First-principles data

We ran DFT-r2SCAN on Ba2GaSi3 in Pmm2 and found that its density of states within about 0.2 eV of the Fermi level is 0.435 states/eV per atom, its Drude plasma energy (mean over directions) is 3.700 eV and its resistivity times mean free path, ρλ (mean over directions) is 21.23 10⁻¹⁶ Ω m².